r2SCAN + spin-orbit coupling predicts that electrons in YWB4 (Pbam) (remark: The undoped crystal's own electrons and holes change the coefficient by 10 μV/K or more up to 10¹⁸ per cm³ at 300 K, up to 10¹⁹ at 600 K and up to 10²⁰ at 900 K, and the second set's often at heavier doping and lower temperature too. Those values hang on the gap, and on giving electrons and holes the same relaxation time. r2SCAN usually makes a gap too narrow. HSE06 gives these bands a gap of 0.44 eV) has a Seebeck coefficient α for a doping density of 1e+18/cm³ at 600 K of -39 μV/K, a Seebeck coefficient α for a doping density of 1e+19/cm³ at 600 K of -185 μV/K, a Seebeck coefficient α for a doping density of 1e+20/cm³ at 600 K of -280 μV/K and a Seebeck coefficient α for a doping density of 1e+21/cm³ at 600 K of -112 μV/K.